Calculated properties

optB88-vdW//rev-vdW-DF2 run on reaction Ti(CH3CH(CH3)O)2* → TiO(CH3CH(CH3)O)* + CH3CHCH3* on N/Ti-terminated TiN(100) (remark: this method puts whole depositions too far uphill) finished: surface reaction energy ΔE, each adsorbate in its own cell = -0.32 eV
RPBE//rev-vdW-DF2 run on reaction Pt(MeCp)(CH3)3* + H* → Pt(MeCp)(CH3)2* + CH4* on Pt(111) (remark: this method puts whole depositions too far uphill; an adsorbate's ring lies on the surface, and has nearly left its metal) finished: surface reaction energy ΔE, each adsorbate in its own cell = -1.51 eV
r²SCAN+rVV10//rev-vdW-DF2 run on the reaction Al(CH3CH(CH2)CH3)2(Me-amd)* → Al(CH3CH(CH2)CH3)(Me-amd)* + CH3CH(CH2)CH3* on Al/Cu-terminated θ-CuAl2(101), Me-amd: N,N'-dimethylacetamidinate (remark: this method puts whole depositions too far uphill) finished: surface reaction energy ΔE, each adsorbate in its own cell = -0.48 eV
optB88-vdW//rev-vdW-DF2 run on reaction Ir(MeCp)* + H* → Ir* + MeCpH* on Ir(100), MeCpH: 1-methylcyclopentadiene (remark: this method puts whole depositions too far uphill) finished: surface reaction energy ΔE, each adsorbate in its own cell = 0.64 eV
rev-vdW-DF2 on r²SCAN+rVV10 geometries run on silicon-rich hydrogenated amorphous silicon nitride (SiN:H) with 13% H (modelled as Si52N56H16), reaction Si-H + NH3 → Si-NH2 + H2 of one molecule with one Si-H bond, at one 1.48 Å bond picked for a low transition state, with the attacked Si bonded to 1 H and 3 N, and the leaving H to 1 Si (remark: the same calculation in r2SCAN+rVV10 missed its lab check on reaction energies; the glass is a bond-switching model) finished: reaction energy ΔE (from the isolated molecule and bare glass, byproduct released as gas, negative if favorable) = -0.57 eV
RPBE//r²SCAN+rVV10 run on fluorinated α-Al2O3 (0001) surface with an F coverage of 10.2 nm⁻², ligand transfer F* + Al(CH3)3 → CH3* + AlF(CH3)2, which hands CH3 to a top Al atom (originally bonded to 2 O and 2 F; already with 2 CH3 in place of as many F), cell area 1.37 nm² (remark: not checked against measurements; a state may be metastable; the starting surface has a lower form) finished: E_rxn for the most stable form of the surface found, isolated reactants to isolated products = 1.17 eV
rev-vdW-DF2 run on SiClCH2CHCH2(ads) → CH2CHCH2(ads) + SiCl(ads) on NiSi(010) (Ni–Si termination, axis order b < a < c) (remark: not checked against measurements) finished: surface reaction energy ΔE, each adsorbate in its own cell = -0.03 eV
r²SCAN+rVV10 run on amorphous Hf2Si2O5N2 network, reaction Hf-O + NH3 → Hf-NH2 + H-O of one molecule with one Hf-O bond, at one 1.89 Å bond picked as typical, with the attacked Hf bonded to 3 O and 2 N, and the leaving O to 1 Si and 1 Hf at an angle of 157° to the bond (remark: this method missed its lab check on reaction energies; a learned potential made the glass; the search is unsure in glasses with a metal; the attacked bond doesn't fully break) finished: E(product) − E(empty glass) − E(free molecule) = 1.09 eV
RPBE//r²SCAN+rVV10 run on amorphous SiO2 surface bearing 1.4 free OH groups per square nanometer, etch step (*O)3SiF + HF(g) + NH3(g) → (*O)2SiF2 + *OH + NH3(g) (HF breaking the Si-O back bond, with NH3 as the proton's relay), at the Si atom initially bonded to one F (1.58 Å) and three O (1.62, 1.64, 1.66 Å), 1.66 Å bond cleaved, 1.45 nm² surface cell (remark: not checked against measurements; one patch of a glass that a learned potential made; one site of one small amorphous model; other bonds change too; the surface is metastable, as it has a lower form) finished: energy of the separated products relative to the separated reactants = -1.22 eV, E_des of the gaseous product = 0.25 eV
r²SCAN+rVV10 run on amorphous Si2N2O with 1.7 NH2, 3.4 OH and 3.4 NH per nm², etch step (*NH)2(*O)Si(OH) + HF(g) + H2O(g) → (*NH)2SiF(OH) + *OH + H2O(g) (HF breaking the Si-O back bond, with H2O as the proton's relay), at the Si that starts bonded to O at 1.62, O at 1.66, N at 1.70 and N at 1.73 Å, whose 1.66 Å bond breaks, 1.18 nm² cell (remark: not checked against measurements; its edge-sharing tetrahedra may be unusually reactive; one patch of a glass that a learned potential made; one site of one small amorphous model; the surface is metastable, as it has a lower form) finished: energy of the separated products relative to the separated reactants = -0.88 eV, reaction energy from separated reactants to adsorbed products = -1.51 eV, E_des of the gaseous product = 0.63 eV
optB88-vdW//rev-vdW-DF2 run on elementary step SiH4* → SiH3* + H* on tetragonal WSi2(112) (Si termination) with N(CH3)2 pre-adsorbed at 4.0 per nm², A = 1.24 nm² (remark: not checked against measurements) finished: surface reaction energy ΔE, each adsorbate in its own cell = -0.64 eV
rev-vdW-DF2 run on the reaction Mo(N(CH3)2)3* → Mo(N(CH3)2)2* + N(CH3)2* on Si-terminated Mo5Si3(110) (remark: this method puts whole depositions too far uphill) finished: surface reaction energy ΔE, each adsorbate in its own cell = -1.16 eV
r²SCAN+rVV10//rev-vdW-DF2 run on decomposition of adsorbed CH2OH to adsorbed HCHO and adsorbed H on silicon-terminated HfSi(210) (indexed with b < c < a) (remark: not checked against measurements) finished: surface reaction energy ΔE, each adsorbate in its own cell = -0.76 eV
optB88-vdW//rev-vdW-DF2 run on reaction Mo((CH3)3CN)2(CH3NCH2)(N(CH3)2)* → Mo((CH3)3CN)2(N(CH3)2)* + CH3NCH2* on Mo/Si-terminated tetragonal MoSi2(110) (remark: this method puts whole depositions too far uphill) finished: surface reaction energy ΔE, each adsorbate in its own cell = -1.41 eV
r²SCAN+rVV10//rev-vdW-DF2 run on the reaction TiCpCl3* → TiCpCl2* + Cl* on Si/Ti-terminated Ti5Si3(0001) (remark: this method puts whole depositions too far uphill; run without spin, with rev-vdW-DF2's change with spin added; the program warned about an electronic state; an adsorbate's ring lies on the surface, and has nearly left its metal) finished: surface reaction energy ΔE, each adsorbate in its own cell = -2.61 eV
PBE0-D3(BJ) on r²SCAN+rVV10 geometries run on amorphous LaAlO3 network, reaction Al-O + H2 → Al-H + H-O of one molecule with one Al-O bond, attack at Al with 4 O nearest neighbors, breaking a typical 1.76 Å bond to O, which has 2 Al and 1 La neighbors and bond angles of 113° and 125° with that bond (remark: the same calculation in r2SCAN+rVV10 missed its lab check on reaction energies; a learned potential made the glass; other bonds change too; the search is unsure in glasses with a metal; the attacked bond doesn't fully break) finished: E(product) − E(empty glass) − E(free molecule) = 1.41 eV
rev-vdW-DF2 run on the reaction CHCHO* → HCO* + CH* on Rh(100) (remark: not checked against measurements) finished: surface reaction energy ΔE, each adsorbate in its own cell = -0.69 eV
r²SCAN+rVV10 run on amorphous Ta2O5 network, reaction Ta-O + CH3OH → Ta-OCH3 + H-O of one molecule with one Ta-O bond, representative scissile bond of 2.11 Å, attacked Ta center 6-fold coordinated by O, departing O 3-fold by Ta, angled 104° and 127° from that bond (remark: this method missed its lab check on reaction energies; a learned potential made the glass; other bonds change too; the search is unsure in glasses with a metal; the attacked bond doesn't fully break; includes a lasting rearrangement of the glass) finished: E(product) − E(empty glass) − E(free molecule) = 1.47 eV
optB88-vdW//rev-vdW-DF2 run on the reaction HCOOH* → COOH* + H* on Ru(0001) precovered with 2.9 tmm per nm², 1.02 nm² cell, tmm: trimethylenemethane (remark: not checked against measurements) finished: surface reaction energy ΔE, each adsorbate in its own cell = -0.41 eV
r²SCAN+rVV10//rev-vdW-DF2 run on CoCl2* dissociation to CoCl* + Cl* on the (111) face of Si-terminated CoSi2 carrying 5.4 CH3 per nm², A = 1.12 nm² (remark: this method puts whole depositions too far uphill; the surface itself rearranges; the layer rearranges into a lower form than its reference) finished: surface reaction energy ΔE, each adsorbate in its own cell = -0.24 eV
optB88-vdW//rev-vdW-DF2 run on reaction Al(C2H5)2F* → Al(C2H5)F* + C2H5* on Al-terminated D0₂₃-ZrAl3(110) (remark: this method puts whole depositions too far uphill) finished: surface reaction energy ΔE, each adsorbate in its own cell = -0.07 eV
optB88-vdW//rev-vdW-DF2 run on the reaction Al(iPr-amd)(CH3)2* → Al(iPr-amd)(CH3)* + CH3* on Al-terminated NiAl(100), iPr-amd: N,N'-diisopropylacetamidinate (remark: this method puts whole depositions too far uphill) finished: surface reaction energy ΔE, each adsorbate in its own cell = -0.89 eV
optB88-vdW//rev-vdW-DF2 run on cyclo[CH(O)CHCHCHCHCH]_ads → cyclo[CCHCH(O)CHCHCH]_ads + H_ads at the tungsten (110) surface (remark: not checked against measurements) finished: surface reaction energy ΔE, each adsorbate in its own cell = -0.44 eV
optB88-vdW//rev-vdW-DF2 run on reaction Ti(N(CH3)2)2Cl* → Ti(N(CH3)2)Cl* + N(CH3)2* on Si/Ti-terminated C54-TiSi2(131) (axes a < b < c) (remark: this method puts whole depositions too far uphill) finished: surface reaction energy ΔE, each adsorbate in its own cell = 0.10 eV